Calculated properties

compound  space group  method  volume [Å^3/atom]
Sr2TeBr2  P-3m1  r²SCAN+rVV10  35